1. Pb2CdS3 (Immm), under biaxial strain of +4.5% in the (001) plane: optB88-vdW calculated band gap 0.5 eV
2. ordered AlP0.8As0.2 (I-4), P = 1.5 GPa: r2SCAN lowest optical phonon at the zone centre (negative if imaginary) 147.9 cm⁻¹, mean lattice thermal conductivity at 300 K 50.68 W/(m K), lattice thermal conductivity across the c axis at 300 K 50.60 W/(m K), lattice thermal conductivity along the c axis at 300 K 50.84 W/(m K), mean lattice thermal conductivity at 300 K with a single isotope of each element 50.68 W/(m K)